Calculated properties

| formula | system | theory | remark | result |
|---|---|---|---|---|
| cleavage of Si-C in SiF3-CH2SiH3 by 2 HF (aq), cluster model of SiC or SiCO | microsolvated by 3 additional H2O, c(preassociated etchant) = 1 mol/L, associative path | r2SCAN-D4/SMD//B3LYP-D4 | this method missed its lab check | free energy of the pre-reaction complex with respect to the isolated reactants at 25 °C 25.9 kJ mol⁻¹; G(TS1) − G(separated reactants) for Si–F bond formation with H transfer at 25 °C 37.0 kJ mol⁻¹; G_rel of the intermediate (adduct, 25 °C, separated reactants as reference) 23.8 kJ mol⁻¹; Gibbs energy of the second transition state relative to the separated reactants, Si–F forms, Si–C breaks and H transfer, 25 °C 123.5 kJ mol⁻¹; G_rel of the product complex (25 °C, reference: infinitely separated reactants) -89.3 kJ mol⁻¹ |
| amorphous indium zinc oxide with an atomic In:Zn ratio of 5:1 | 9 non-hydroxyl O atoms (those within 4 Å of the defect) at interstitial H (charge +1; as a hydroxyl; nearest metals In at 2.5 Å, In at 2.6 Å, In at 2.7 Å, In at 2.8 Å and In at 3.2 Å) | DFT (r2SCAN) | not checked against measurements; a learned potential made the glass; without the cell's charged background, about 0.2 eV higher per unit of positive charge | initial-state ⟨EB(defect) − EB(no defect)⟩ for the O 1s level of the same atoms 0.10 eV |
| amorphous InGaZnO_x (In/Ga/Zn molar ratio 1/1/4) | O atom (of those within 4 Å) whose 1s level changes most at an O vacancy (charge 0) | HSE06 ΔSCF on r2SCAN geometries | not checked against measurements; a learned potential made the glass; some sites may ionize in a larger cell; some sites include a lasting rearrangement of the glass | mean O 1s core-level binding-energy shift over 25 sites (relative to the O mean in the defect-free film) 0.01 eV; O 1s binding energy minus its mean over O atoms in the defect-free film, lowest of 25 sites -0.62 eV; O 1s BE shift vs. the defect-free film's O mean (highest of 25 sites) 0.73 eV; O 1s XPS BE shift variability between sites (1 SD, n = 25) 0.37 eV; ΔEB(O 1s) averaged over the 5 sites with a first coordination shell of 1 Ga and 3 Zn, measured from the mean O value in the film without defects 0.14 eV; ΔEB(O 1s) averaged over the 3 sites with a first coordination shell of 2 In and 2 Zn, measured from the mean O value in the film without defects 0.29 eV |
| rearranged form of bare β-Si3N4(0001) | one impact of a neutral 25 eV H atom, incident along the normal, on a line that passes 1.78 Å from N 0.8 Å below the top and 0.46 Å from Si 1.9 Å below the top, slab at 0 K, depths below the host's highest atom, negative above it | r2SCAN molecular dynamics | one trajectory, not a mean | substrate kinetic energy Ek at 5.2 fs 1.15 eV; substrate kinetic energy Ek at 6.2 fs 1.46 eV; substrate kinetic energy Ek at 10.2 fs 1.22 eV; substrate kinetic energy Ek at 15.2 fs 0.86 eV; substrate kinetic energy Ek at 20 fs 0.76 eV; substrate kinetic energy Ek at 23.8 fs 0.71 eV |
| bare Mo(110) slab | surface Mo atom (bonded to 10 Mo, and to N and Mo of the adsorbate; 0.1 Å above the adsorbate-free surface's top heavy atom; one of 2 alike) beside intact adsorbed Mo(NMe2)4, 0.89 nm⁻² coverage | PBEsol ΔSCF on r2SCAN+rVV10 geometries | its lab check passed, but had no case like this; partly dissociated, with a bond stretched by over 18% | BE(Mo 3d5/2) relative to the Fermi edge with single-line experimental calibration 227.82 eV; Mo 3d5/2 binding energy shift relative to the substrate peak -0.07 eV |
| CH3CH2OH(ads) on Ru(0001) at a preadsorbed TMM coverage of 2.9 nm⁻² | 1.02 nm² cell, tmm: trimethylenemethane | rev-vdW-DF2 | - | Bader charge on the adsorbate (net) -0.01 e; work function change upon adsorption, ΔΦ -0.46 eV; highest-frequency harmonic mode of the adsorbate 3655 cm⁻¹ |
| slab model of the antipolar orthorhombic Pbca Hf0.5Zr0.5O2 (100) surface (free-standing, 6 cation layers) | hkl relative to a 10.0 Å × 5.2 Å × 5.1 Å cell, alternating Hf and Zr cation planes, each surface covered with 4 H2O per 27 Å² cell | r2SCAN+rVV10 | this method missed its lab check; the bare film is only metastable | integral adsorption energy per H2O, starting from the uncovered film (negative for exothermic uptake) -1.338 eV |
| SiO2(101) (α-cristobalite, 4.9 single silanols/nm²) | band of the bend of OH bonded to Si (mixed with the Si-O stretch of OH bonded to Si; motion of the slab's own bonds; the lower in wavenumber of 2 such; 2 modes per cell) at the reacting site after the step La-O-H* + HfCl4 → La-O-HfCl3* + HCl (earlier: LaCp3 binds at O-H and loses Cp as CpH, then H2O replaces the grafted group's Cp with OH, releasing CpH (twice)), computational cell 1.6 nm² in area | rev-vdW-DF2 | not checked against measurements; the product may have lower forms; less sure, as it couples to atoms that were held | integrated IR absorption intensity per cell, polarised along the surface normal 77 km/mol |